{"compound": "GaS", "system": "neutral antisite Ga on the S sublattice in a sheet, 36-atom cell", "method": "HSE06", "remark": "doubtful", "ionisation energy [eV]": 5.2}
{"compound": "ordered Mg₀.₅Hg₀.₅Te", "space_group": "P4̄m2", "method": "r2SCAN+D3(BJ)", "remark": "doubtful: it includes the strain energy of another functional's geometry", "enthalpy of mixing ΔH_mix from the F4̄3m end members MgTe and HgTe [meV per atom]": 13.69}